| Compound | Symmetry | Case | Theory | Remark | Result |
|---|---|---|---|---|---|
| gurimite (Ba₃V₂O₈) | - | As-on-O substitution (5-fold site), 1 out of 16 | r²SCAN | - | substitution energy 6.6 eV |
| Pd₄Te | #114 | (110) slab, 11.4-Å-thick slab | HSE06 | - | calculated VBM–CBM gap 0.0 eV |
| ZrF₄ | #14 | - | PBEsol | - | calculated E_g (direct) 5.629 eV |
| Fe₄Al₃ | - | (001) thin film, ~10 Å slab cut parallel to the {100} planes of the cubic parent structure | AM05 | - | work function φ 3.4 eV |
| Nb₆CuAs₂ | #189 | - | r²SCAN | - | mean atomic volume 17 A^3/atom |
| NaBa₃Ru₂O₉ | #164 | neutral Na self-interstitial, 30 atoms per supercell | HSE06 | - | mean density of states in a window of roughly ±0.4 eV centred on E_F 0.294 states/eV per atom |
| Zr4WZn3 | P4/mmm | - | r²SCAN | - | heat of formation -0.2 eV per atom |
| Ca3Ru4Ga4 | I-43m | neutral Ca-on-Ru antisite, 33-atom cell | HSE06 | - | mean density of states in a window of roughly ±0.4 eV centred on E_F 0.452 states/eV per atom |
| CdHgZn₈Se₆Te₄ | #5 | - | SevenNet-0 (machine-learned potential) | - | S-wave velocity of the polycrystalline material 1.690 km s⁻¹; θ_D^el 188.2 K |
| Ag₄Al | #87 | (110) slab, 13.5-Å-thick slab | HISS | - | calculated VBM–CBM gap 0.0 eV |
| Heusler VNi₂Ga | - | (110) slab, 8.1-Å-thick slab | mBEEF | doubtful: it includes the strain energy of another functional's geometry | surface energy γ 2.0 J/m² |
| SiSn | #164 | (101̄0) slab, H-passivated thin film, t = 7.3 Å | HSE06 | - | slab thickness between the outermost non-H nuclei 6.067 angstrom; minimum interatomic distance excluding H atoms 2.334 angstrom |